Computed values

crystal; symmetry; method; remark; result
tetragonal Zn₂PtTi₃; P4mm, no. 99; DFT-r2SCAN; -; "DOS within ~0.2 eV of EF 0.522 states/eV per atom; shear modulus (VRH average) 66.07 GPa; aggregate Young's modulus Y (VRH) 171.7 GPa; elastic constant C11 185.3 GPa; elastic constant C12 133.2 GPa; elastic constant C13 115.2 GPa"
trigonal BiMnLaO₆; P312, no. 149; PET-OMat-S (machine-learned potential); not the ground state; "shear modulus (VRH average) 47.51 GPa; aggregate Young's modulus Y (VRH) 126.2 GPa; elastic constant C11 211.8 GPa; elastic constant C12 110.9 GPa; elastic constant C13 83.11 GPa; elastic constant C33 150.6 GPa"